Computed values

r²SCAN run on TiAgTe2 in Cm, #8 finished: mean distance from the Ti site to its 7 nearest neighbours = 2.889 Å